First-principles data

With r2SCAN+rVV10, we obtain for C17H15IO2S in P-1, no. 2 a hole mass 7° off the ab-plane normal of 3.1 m_0, an effective mass of holes at 3° to the a-axis of 4.2 m_0 and a hole effective mass at 6° from the normal to the ac plane of 34 m_0. With r2SCAN+rVV10, we obtain for TlAg2IrCl6 in R-3, no. 148 a hole effective mass in the ab plane of 1.5 m_0 and an effective mass of holes in the c direction of 5.4 m_0. With r2SCAN+rVV10, we obtain for AgInZrSe3 in P21/m, no. 11 an effective mass of holes in the c direction of 0.29 m_0, a hole effective mass along [010] of 0.48 m_0 and an effective hole mass m_h along the reciprocal axis a* of 0.62 m_0. With r2SCAN+rVV10, we obtain for BaMoO4Cl in C2/m a hole effective mass along [010] of 1.3 m_0, a hole effective mass at 2 degrees from the crystallographic c direction of 3.1 m_0 and a hole effective mass m_h* at 2° from the (100) normal of 23 m_0. Calculations on Tl2ReF6 in P-3m1, no. 164 with DFT-r2SCAN yield a hole effective mass in the ab plane of 19 m_0. With r2SCAN+rVV10, we obtain for ordered Rb0.5Na2.5P in Immm, no. 71 an effective mass of holes in the a direction of 0.46 m_0, a hole effective mass along [010] of 2.4 m_0 and an effective mass of holes in the c direction of 25 m_0. With DFT-r2SCAN, we obtain for Cu2BeSiS4 in I-42m, no. 121 a hole effective mass in the ab plane of 0.99 m_0 and an effective mass of holes in the c direction of 0.76 m_0. Calculations on Li4Tm3ScSe8 in R-3m, no. 166 with DFT-r2SCAN yield a hole effective mass in the ab plane of 1.1 m_0 and an effective mass of holes in the c direction of 0.48 m_0.